Computed values

[r2SCAN] InGaZnO4 in the amorphous state, Ga atom (bonded to 4 O; 3.38 Å from the defect) at interstitial H (charge -1; as a hydroxyl; nearest metals Zn at 2.4 Å, Zn at 2.6 Å, In at 2.8 Å, In at 2.8 Å and In at 2.9 Å) (remark: such values missed their lab check; a learned potential made the glass; it may ionize in a larger cell; metals trap two of the electrons, and in HSE06 such forms are almost never as stable as charge +1): C_Q(⁷¹Ga) = 10.7 MHz, quadrupole asymmetry parameter η = 0.50
[transition-state theory on rev-vdW-DF2//r2SCAN+rVV10] amorphous SiO2 with 4.1 OH per nm², chlorotrimethylsilane adsorbed, 1.45 nm² cell, gas at 10 Pa (remark: not checked against measurements; one patch of a glass that a learned potential made; the slab has a lower form): log10 of the equilibrium fractional coverage by the intact molecule at 250 °C, ignoring reactions = -5.1